1. wurtzite GaN (P63mc), Fe on Ga's site, charge 0, spin 5/2, about C3v symmetry, nucleus: Ga with 4 N at 1.95 Å, 3.18 Å from the atom with the most spin, mean of 3 alike: r2SCAN on HSE06 geometries (remark: the isotropic part lacks core polarization; in a test radical the isotropic part was over 25% off the all-electron value) isotropic ⁶⁹Ga hyperfine coupling a 5.38 MHz, axial ⁶⁹Ga hyperfine coupling b (A∥ = a + 2b) 1.09 MHz